Computed values

orthorhombic ordered Hg0.5Cd0.5Sb [P212121, no. 19] by r²SCAN+rVV10 → total magnetic moment per atom 0.00 Bohr magnetons per atom
monoclinic LiAgGaAlO4 [Pc, no. 7] by r²SCAN+rVV10 → total magnetic moment per atom 0.00 Bohr magnetons per atom
tetragonal Rh2Zn3 [I4/mmm, no. 139] by r²SCAN → total magnetic moment per atom 0.00 Bohr magnetons per atom
tetragonal PbO [P4/nmm, no. 129] by r²SCAN → total magnetic moment per atom 0.00 Bohr magnetons per atom
Zn2TiSnN4 [Pmn21] by r²SCAN → total magnetic moment per atom 0.00 Bohr magnetons per atom
RbBaHgAs [F-43m] by r²SCAN+rVV10 → total magnetic moment per atom 0.00 Bohr magnetons per atom
hexagonal Ir2Si3 [P63/mmc, no. 194] by r²SCAN → total magnetic moment per atom 0.00 Bohr magnetons per atom
cubic In3SiS4 [I-43m, no. 217] by r²SCAN → total magnetic moment per atom 0.00 Bohr magnetons per atom